Computed values

Ba24NiHf5O36 in P-3 | DFT (r2SCAN) | volume per atom: 18 Å³/atom
Gd2S3-type yttrium oxide, Fe_{i} defect | the study of a defect (r2SCAN, against HSE06's band edges) | defect formation energy at mid-gap under the most favorable growth conditions: 2.00 eV | interstitial E_f at EF = Eg/2 (elemental chemical potential): 2.00 eV
orthorhombic yttrium germanide (Y5Ge4) in Cmce, orthorhombic, (112)-oriented surface | DFT (r2SCAN) | surface formation energy: 1.2 J/m^2
trigonal cadmium beryllium telluride (Cd4BeTe5) in P3m1, trigonal | r2SCAN+rVV10 | formation energy from the elements: -0.4 eV per atom
monoclinic AlAgTeS in Cc, monoclinic | the study of doping limits (r2SCAN, against HSE06's band edges) | n-type Fermi-level pinning position below the conduction band edge: 1.05 eV | p-type doping limit above the VBM: 0.09 eV
Ti10GeSb6 in P-31m | DFT (r2SCAN) | G: 66 GPa | Young's modulus E: 167 GPa
Er2(SeO3)3 in P-1 | hybrid DFT (HSE06) (remark: 4f levels left out) | computed minimum direct energy gap: 5.50 eV | computed Eg^SOC: 5.47 eV
rhombohedral InCdAsTe in R3m, rhombohedral, v_{Te}^0 defect | r2SCAN+rVV10 | vacancy-induced change in total magnetic moment: 0.00 μB
Sr4Ca11AgO16 in I4/mmm | DFT (r2SCAN) | formation energy from the elements: -2.9 eV per atom
hexagonal iron niobium selenide (FeNb4Se8) in P63/mmc, hexagonal | r2SCAN+rVV10 (remark: the magnetic order is undecided) | magnetic moment: 0.0 μB/atom
tetragonal magnesium mercury sulfide (Mg2Hg3S5) in I-4m2, tetragonal | hybrid DFT (HSE06) | computed Eg: 1.6 eV
cubic Hf4BN3 in Pm-3m, cubic | DFT (r2SCAN) | orientationally averaged coefficient of linear thermal expansion αL at 300 K from fully quasiharmonic r²SCAN calculations: 6.9 ppm/K | degree of cancellation of the positive thermal expansivity contribution by negative-γ phonon modes at T = 300 K (r2SCAN meta-GGA): 0.00 %
orthorhombic potassium zinc sulfide (K2ZnS2) in Ibam, orthorhombic | DFT (r2SCAN) | ρ_calc: 2.64 g/cm3 | E_hull (compound itself excluded from the hull): -48 meV atom⁻¹ | cohesive energy of the solid: 3.09 eV per atom
Bi3InS6 in R3m | r2SCAN+rVV10 | formation energy from the elements: -0.5 eV per atom
rhombohedral magnesium aluminum chromium sulfide (Mg2AlCr3S8) in R-3m, rhombohedral, (01-12)-oriented surface | DFT (r2SCAN) (remark: on (01−12), C next to Cr, H to S) | dissociation barrier of adsorbed CH4 (r2SCAN): 1.89 eV | r2SCAN E_act for surface dissociation of CH4 (gas-phase initial state): 1.627 eV | r²SCAN co-adsorption energy of adjacent CH4 fragments: 1.58 eV | r2SCAN TS energy for CH4 dissociation relative to the gas-phase molecule and clean surface: 1.63 eV
tetragonal SrCu4Zn8 intermetallic in I4/mmm, tetragonal | r2SCAN+rVV10 | magnetic moment: 0.0 μB/atom